Simulation summary

rhombohedral Al2CS (No. 160) was studied in PBE, where its B_0 equals 88 GPa.
Pt3Zn3Sn2 (Pmm2) (-1% biaxial strain in the (010) plane) was studied in PBE, where its volume equals 18 Å³/atom.
Within PBEsol, Ba2SnTiO6 (P4/mmm) (-3% biaxial strain in the (110) plane) is found to have a theoretical E_g^dir of 2.951 eV.
tetragonal NbP4 (No. 123) was studied in MACE-MPA-0 (machine-learned potential), where its volume equals 17 Å³/atom.
CuAgBr2 (R3m) (-3% uniaxial strain along [0001]) was studied in PBEsol, where its volume equals 25 Å³/atom.
Within EAM (force field), orthorhombic AgAl (No. 59) (+2.4% biaxial strain parallel to (010), zero out-of-plane strain) (remark: doubtful: it relaxed to a cell whose proportions differ from the given one's by over 8%; without LO-TO splitting) is found to have a highest phonon wavenumber at q = 0 (without LO–TO splitting) of 231 cm-1.
Within r2SCAN, TaNO (C2/m) is found to have a shortest O–neighbor distance in the first coordination shell of 1.914 Å and a maximum first-shell O–neighbour separation r_max of 1.978 Å.
Within RPBE+D3, chlorargyrite (AgCl) (+2.25% shear, axes [110] and [001]) is found to have a strain energy per atom of 0.126 meV per atom and a shear component of the stress tensor of 0.076 GPa.
Within PBE+D3+SOC, orthorhombic In3P2As (No. 44) (remark: doubtful: the gap is so narrow that the bands may be crossed or inverted) is found to have a theoretical bandgap energy of 0.0 eV.
Within rev-vdW-DF2, hexagonal WBiI (No. 187) (1 GPa) is found to have a volume change of -2.091 %.
Within EAM (force field), monoclinic FeCo3Ni (No. 8) is found to have a B_0 of 166 GPa.
rhombohedral Be3ZnSSe3 (No. 160) was studied in PBE, where its density equals 4.158 g/cm3, its average nearest-neighbor distance equals 2.220 Å, its a-axis length equals 7.411 Å, its c-axis length equals 9.102 Å and its mean distance d_avg of the 4 nearest atoms from the Be site equals 2.235 Å.